DFT results

FeB-type HfSi, (100) facet, 10.3 Å thick film by DFT-PBE → surface energy 2.4 J/m²
wurtzite CdO (P63mc), (10-10) surface, 6.2 Å film by DFT-r2SCAN (remark: doubtful: it includes the strain energy of another functional's geometry) → surface energy 0.9 J/m² [expt.: CdO (Fm-3m): mean surface energy 0.5 J/m² (rough surface enthalpy from heat of dissolution of powder, heat of solution calorimetry)]
rhombohedral AlAsInSb (R3m), (11-20) facet, 8.7 Å thick film by PET-MAD-S 1.6 (machine-learned potential) → surface energy 0.5 J/m²
scheelite-type GeHfO4, (001) facet, 5.3 Å thick film by SevenNet-l3i5+D3(BJ) (machine-learned potential) → surface energy 1.2 J/m²
cubic F2Sr, (111) facet, 16.6 Å thick film by PBE+D4 (remark: doubtful: it includes the strain energy of another functional's geometry) → surface energy 0.4 J/m² [expt.: surface energy 0.356 J/m² (single crystal, (111) face, cleavage)]
orthorhombic TaW (Cmm2), (010) facet, 9.2 Å thick film by DFT-PBEsol → surface energy 3.0 J/m²
NiO (P42/mmc), (101) surface, 7.3 Å film by PET-OMAD-S (machine-learned potential) → surface energy 1.2 J/m²
tetragonal AsIn2Sb (P-4m2), (100) facet, 11.4 Å thick film by SevenNet-l3i5 (machine-learned potential) → surface energy 0.3 J/m²